First-principles data

Calculations on C9H5N in P-1 (at 1 GPa) with rVV10 (remark: without LO-TO splitting) yield an ω_max(Γ) of 3136 cm-1.

With r2SCAN, we obtain for Hg4Cu3 in I4/mmm, tetragonal (remark: without LO-TO splitting) an ω_max(Γ) of 181 cm-1.